{"formula": "NO on clean TiN(100)", "case": "molecular adsorption, coverage 0.86 nm⁻²", "xc": "rev-vdW-DF2", "shortest bond from adsorbate N to surface Ti [Å]": 1.86}
{"formula": "EtNH2 adsorbed on bare C54-TiSi2(001)", "case": "molecular adsorption, coverage 0.64 nm⁻²", "xc": "r2SCAN+rVV10", "remark": "the thin slab distorts; the surface is metastable, as it has a lower form", "shortest bond from adsorbate N to surface Ti [Å]": 2.24, "largest adsorption-induced change in C-N bond length [Å]": 0.016}